Computed values

NaO₄Zn in P2/m, monoclinic, uniaxial strain ∥ [010]: +1.5%
functional: DFT-PBEsol
longest Zn–neighbour distance in the first coordination sphere: 2.099 Å
average transverse strain: -0.455 %

thorianite (O₂Th), biaxially strained by +2% in the (001) plane
functional: DFT-PBEsol
static k value: 22.1
observed: unstrained O2Th (Fm-3m): static permittivity 18.9 (298 K)

beta-NaFeO2-type MgN₂Si, uniaxial strain ∥ [100]: +3%
functional: SevenNet-l3i5 (machine-learned potential)
volume: 11.0 Å^3/atom

Co2ZrV2 in I4/mmm
functional: DFT-PBEsol
remark: doubtful
direction-averaged Drude plasma frequency: 2.294 eV
free-carrier plasma energy in the ab plane: 2.504 eV
ω_p ∥ c: 1.800 eV

YSc4AlN6 in Pm
functional: PET-MAD-S 1.6 (machine-learned potential)
volume: 11.5 Å^3/atom

HfN₂Nb in P-6m2, hexagonal
functional: DFT-r2SCAN
electronic DOS in a window of about ±0.2 eV centered on the Fermi energy: 0.341 states/eV per atom
mean Fermi speed: 4.605 10⁵ m/s

B₃O₆Y in Ibam, orthorhombic, ε_biax = +2.4% in the (100) plane, all other strains zero
functional: PET-OMat-S (machine-learned potential)
energy difference ΔE with respect to the unstrained lattice: 14.20 meV/atom
average in-plane stress (σ_xx + σ_yy)/2 (tensile > 0): 8.771 GPa

CaHf₂S₆W₂ in P4/mmm, tetragonal
functional: DFT-PBEsol
ΔH_f: -0.98 eV atom⁻¹

OSeV in Cmmm, orthorhombic, uniaxial strain ∥ [100]: -2.4%
functional: DFT-PBEsol
volume: 13.7 Å^3/atom

CoFe₂Ni in P4mm, tetragonal
functional: PET-OMat-S (machine-learned potential)
ΔH_f: 0.01 eV atom⁻¹

MoTa in Cmmm, orthorhombic
functional: DFT-r2SCAN
volume: 16.7 Å^3/atom

AgCo₇O₈ in R-3m, rhombohedral
functional: DFT-PBE
total magnetic moment per atom: 0.02 μB per atom